The recoil ejection of Hf from the surface of monoclinic HfO$_{2}$($\bar{1}$11) with a hydroxylated surface of 2.3 μ1-OH and 2.3 bridging OH per nm², in which 3.1 OH per nm² were replaced by Cl (kick along the outward normal to the Hf atom, which has 5 Hf-O and 2 Hf-Cl bonds to the surface and lies 1.83 Å below the highest atom, 1.31 nm² cell at 0 K, one trajectory after a recoil of 20.13 eV, the departing fragment being the kicked atoms with any ligands that hung on them, less any that have broken away) was studied in r2SCAN molecular dynamics, where its normal kinetic energy of the departing fragment at 11.8 fs equals 18.09 eV, its normal kinetic energy of the departing fragment at 23.8 fs equals 14.18 eV, its normal kinetic energy of the departing fragment at 37.3 fs equals 10.43 eV, its normal kinetic energy of the departing fragment at 53.8 fs equals 6.93 eV, its normal kinetic energy of the departing fragment at 74.8 fs equals 3.45 eV and its normal kinetic energy of the departing fragment at 104.8 fs equals 1.37 eV.
The recoil ejection of SiBr3 from the surface of Br/Si(100) at a coverage of 13.5 nm⁻² (substrate initially bare with p(2×2) buckled dimers) (kick along the outward normal to the group SiBr3 as a whole, which has 1 Si-Si bond to the surface and whose Si lies 2.04 Å below the highest atom, 1.18 nm² cell at 0 K, one trajectory after a recoil of 2.562 eV, the departing fragment being the kicked atoms with any ligands that hung on them, less any that have broken away) was studied in r2SCAN molecular dynamics, where its normal kinetic energy of the departing fragment at 39.58 fs equals 2.09 eV, its normal kinetic energy of the departing fragment at 83.3 fs equals 1.40 eV, its normal kinetic energy of the departing fragment at 146.89 fs equals 0.55 eV, its normal kinetic energy of the departing fragment at 337.68 fs equals 0.07 eV, its normal kinetic energy of the departing fragment at 476.79 fs equals 0.24 eV and its normal kinetic energy of the departing fragment at 596.03 fs equals 0.28 eV.